Q: What does PBEsol give for a platinum dopant on a sodium site ($\mathrm{Pt_{Na}}$) in rhombohedral BiAg$_{2}$NaBr$_{6}$ (space group R3) (1 in 4) (remark: doubtful)?
A: The net spin moment of the cell is 0.250 μB and the largest spin moment on one atom is 0.149 μB.

Task: estimate the PBEsol result for a manganese dopant on a titanium site ($\mathrm{Mn_{Ti}}$) in tetragonal RuWTaTi (space group P4mm) (1 in 8).
Answer: density of states within about 0.4 eV of the Fermi level 0.604 states/eV per atom, spin polarisation near the Fermi level 6.21 %, net spin moment of the cell 0.693 μB and largest spin moment on one atom 1.033 μB

Task: estimate the HSE06+D3(BJ) result for ZrTa2MoS8 (space group Pmm2).
Answer: formation energy -1.27 eV per atom

Q: What does HISS give for a neutral vacancy on the sulfur sublattice ($\mathrm{V_{S}}$) (site 2 of 5) in trigonal Ti$_{4}$HfS$_{10}$ (space group P$\bar{3}$m1) (60-atom cell)?
A: The computed widest gap near the Fermi level is 0.684 eV and the computed gap between filled and empty levels is 0.133 eV.

Q: What does WC give for a (110)-oriented surface of tetragonal Ni$_{3}$Co$_{2}$ (space group I4/mmm) (6.9 Å film)?
A: The net magnetic moment is 1.10 μB per atom.

Q: What does r2SCAN+SOC give for a neutral V vacancy (next to 8 V) in NbV5Mo2 (space group I4/mmm) (32-atom cell, from the pure elements)?
A: The formation energy is 3.06 eV.

Q: What does LAK give for rhombohedral CuCo$_{3}$YMg (space group R3m) (remark: doubtful: it includes the strain energy of another functional's geometry)?
A: The energy of mixing from MgYCu4 and MgYCo4 in the F-43m structure is -3.990 meV/atom.

Task: estimate the PBEsol result for rhombohedral Ag$_{6}$Pt$_{7}$ (space group R$\bar{3}$m).
Answer: density of states within about 0.4 eV of the Fermi level 0.514 states/eV per atom

Q: What does LDA give for the (100) surface of ScTiN (space group Pnma) (10.6 Å film)?
A: The computed band gap is 0.00 eV.

Q: What does PBEsol give for Cr substituting for Ti in half-Heusler TiPtGe (space group F-43m) (12.5% Cr)?
A: The net spin moment of the cell is 2 μB and the largest spin moment on one atom is 2.352 μB.

Q: What does PBEsol give for a (110)-oriented surface of tetragonal Al$_{2}$Cu$_{2}$Co (space group I4mm) (6.3 Å film)?
A: The surface energy is 1.56 J/m².

Task: estimate the DD-RSH-CAM result for an arsenic dopant on a sulfur site ($\mathrm{As_{S}}$) in orthorhombic Mg$_{5}$SSe$_{4}$ (space group Immm) (1 in 7).
Answer: computed gap between filled and empty levels 1.444 eV, net spin moment of the cell 1 μB and largest spin moment on one atom 0.436 μB

Task: estimate the HISS result for a (10$\bar{1}$0)-oriented surface of rhombohedral Ga$_{4}$Pt$_{2}$RhBa (space group R$\bar{3}$m) (6.1 Å film) (remark: doubtful: it includes the strain energy of another functional's geometry).
Answer: surface energy 1.20 J/m²

Task: estimate the r2SCAN+D3(BJ)-ATM result for a vanadium dopant on a zinc site (site 2 of 4) in rhombohedral Zn$_{4}$HgCd$_{3}$Te$_{8}$ (space group R3m) (1 in 12).
Answer: net spin moment of the cell 3 μB and largest spin moment on one atom 2.636 μB

Q: What does v2-sregTM give for a (110)-oriented surface of tetragonal GaPdZr$_{2}$ (space group P4/mmm) (6.4 Å film)?
A: The work function is 3.99 eV.

Task: estimate the PBEsol result for a neutral calcium-on-gallium antisite defect ($\mathrm{Ca_{Ga}}$) in tetragonal Ga$_{4}$V$_{2}$Ca (space group I4/mmm) (28-atom cell, from the pure elements).
Answer: formation energy 3.05 eV

Q: What does PBEsol give for a (110)-oriented surface of cubic Co$_{2}$TiGe (space group Fm$\bar{3}$m) (4.1 Å film)?
A: The mean distance to the nearest neighbour is 2.322 Å, the distance between the film's outermost nuclei is 2.152 Å and the shortest distance between two atoms is 2.290 Å.

Task: estimate the PBEsol result for a (001)-oriented surface of monoclinic RhLaGe (space group C2/m) (10.4 Å film).
Answer: work function 2.55 eV

Q: What does r2SCAN give for cubic Ni$_{4}$RuTa (space group F$\bar{4}$3m)?
A: The density of states within about 0.4 eV of the Fermi level is 1.052 states/eV per atom, the spin polarisation near the Fermi level is -21.49 % and the largest spin moment on one atom is 0.595 μB.

Task: estimate the PBEsol result for the (001) surface of CdSnO2 (space group P21/m) (15.3 Å film).
Answer: electron affinity 4.30 eV

Task: estimate the PBEsol+D3(BJ) result for a (110)-oriented surface of tetragonal HgBeS$_{2}$ (space group I$\bar{4}$2d) (5.8 Å film).
Answer: ionization potential 6.21 eV

Q: What does mBEEF give for orthorhombic ZnFrI$_{3}$ (space group Cmc2$_{1}$)?
A: The computed smallest direct gap is 3.785 eV.

Task: estimate the r2SCAN result for tetragonal Mg$_{3}$Ge$_{2}$ (space group P4$_{3}$2$_{1}$2).
Answer: density of states within about 0.4 eV of the Fermi level 0.270 states/eV per atom

Task: estimate the PET-OMat-S (machine-learned potential) result for MnFePt2Ni8 (space group C2/m).
Answer: formation energy -0.12 eV per atom